{"formula": "LiNiTi(PO4)2", "sg": "P2_1/m, no. 11", "xc": "r2SCAN+U", "volume [Å³/atom]": 11}
{"formula": "Ca3Sc7Pt9", "sg": "R3m", "xc": "DFT-r2SCAN", "volume [Å³/atom]": 19}
{"formula": "Cs2Mg2CoSb3O12", "sg": "P-1, no. 2", "xc": "DFT-r2SCAN", "volume [Å³/atom]": 15}
{"formula": "Sr2FeTiO6", "sg": "P4/mmm, no. 123", "xc": "r2SCAN+U", "volume [Å³/atom]": 12}
{"formula": "LiMgHf2B6", "sg": "R3m", "xc": "DFT-r2SCAN", "volume [Å³/atom]": 11}
{"formula": "Ti19N21", "sg": "Cm, no. 8", "xc": "DFT-r2SCAN", "volume [Å³/atom]": 10}
{"formula": "NaTh2Ga2Ge2N2", "sg": "P-3m1, no. 164", "xc": "r2SCAN+rVV10", "volume [Å³/atom]": 20}
{"formula": "BaTa16Re6Sb4", "sg": "P4/mmm", "xc": "r2SCAN+rVV10", "volume [Å³/atom]": 19}